Crystal; Symmetry; System; Theory; Remark; Result
FePd6Au; #123; +1.5% (110) biaxial strain; PBEsol; -; "average DOS within approximately ±0.2 eV of the Fermi level 1.018 states/eV per atom; spin polarization P close to the Fermi level -27.58 %; maximum atom-resolved spin moment 3.373 μB"
Fe2Pt3Ni; #10; -; PBE; -; "average DOS within approximately ±0.2 eV of the Fermi level 0.958 states/eV per atom; spin polarization P close to the Fermi level -55.36 %; maximum atom-resolved spin moment 2.998 μB"
AgVP2; #166; -; PBEsol; doubtful; average DOS within approximately ±0.2 eV of the Fermi level 0.338 states/eV per atom
LiLaVAs2; #47; +2.4% (100) biaxial strain; rSCAN; -; "average DOS within approximately ±0.2 eV of the Fermi level 0.540 states/eV per atom; spin polarization P close to the Fermi level 20.43 %; maximum atom-resolved spin moment 2.212 μB"
delafossite PtCoO2; -; -; revPBE; doubtful; "average DOS within approximately ±0.2 eV of the Fermi level 0.157 states/eV per atom; average Fermi velocity 6.437 10⁵ m/s"
BaAl4; #139; +3% (001) biaxial strain; r²SCAN+D3(BJ); -; "average DOS within approximately ±0.2 eV of the Fermi level 0.271 states/eV per atom; strain-induced change in total energy 13.09 meV per atom; ⟨σ∥⟩ (tension positive) 2.763 GPa"
PdHfO3; #148; -; r²SCAN; -; average DOS within approximately ±0.2 eV of the Fermi level 1.104 states/eV per atom
VPt2Se4Te2; #12; -; LDA; -; "average DOS within approximately ±0.2 eV of the Fermi level 0.580 states/eV per atom; spin polarization P close to the Fermi level 62.91 %; maximum atom-resolved spin moment 1.596 μB"
Ti2CSi; #25; -; PBE; -; "average DOS within approximately ±0.2 eV of the Fermi level 0.570 states/eV per atom; average Fermi velocity 2.366 10⁵ m/s"
Sn4SiGe5; #44; -; LDA; -; average DOS within approximately ±0.2 eV of the Fermi level 0.055 states/eV per atom
SnGe3; #115; +2% strain along the [110] axis, no transverse cell relaxation; r²SCAN; -; average DOS within approximately ±0.2 eV of the Fermi level 0.031 states/eV per atom
W2Mo; #67; -; SCAN; -; average DOS within approximately ±0.2 eV of the Fermi level 0.465 states/eV per atom